Simulation summary

In3P2As (space group P-3m1, no. 164) was studied in MS-B86bl, where its DOS within ~0.2 eV of E_F equals 0.455 states/eV per atom.
Within PET-OMAD-S (machine-learned potential), Al2PSb (space group R3m, no. 160) (at p = 1 GPa) is found to have an atomic volume of 24 A^3/atom.
Within DFT (r2SCAN), In2Ge2Ga2TeSe5 (space group Amm2, no. 38) is found to have a DOS within ~0.4 eV of E_F of 0.262 states/eV per atom and a highest Γ-point phonon frequency of the simulation cell of 175.5 cm^-1.
Within r²SCAN+D3(BJ), Sr5Ga (space group P4/mmm, no. 123) (in the unit cell of Ca5Ga) is found to have a DOS within ~0.2 eV of E_F of 0.920 states/eV per atom.